Solute Ag atoms in Si2W (I4/mmm) (element-rich limits at μi = μi(pure element) or where a vacancy formation energy reaches zero, other compounds neglected) was studied in optB86b-vdW on r2SCAN geometries (remark: the same calculation in r2SCAN missed its lab check; may not be converged with the cell's size; this route is in doubt), where its equilibrium Ea for W-vacancy-assisted diffusion from the ground-state site, W-rich equals 10.86 eV, its W-rich equilibrium activation enthalpy of diffusion via V_Si, with its most stable site as the zero of energy equals 2.32 eV, its Si-rich equilibrium activation enthalpy of diffusion via V_W, with its most stable site as the zero of energy equals 8.55 eV and its equilibrium Ea for Si-vacancy-assisted diffusion from the ground-state site, Si-rich equals 2.78 eV.
Within DFT (r2SCAN), solute Si atoms in CW2 (P-31m) (element-rich limits at μi = μi(pure element) or where a vacancy formation energy reaches zero, other compounds neglected) (remark: this method missed its lab check) is found to have an equilibrium Ea for W-vacancy-assisted diffusion from the ground-state site, W-rich of 3.17 eV and a C-rich equilibrium activation enthalpy of diffusion via V_W, with its most stable site as the zero of energy of 3.13 eV.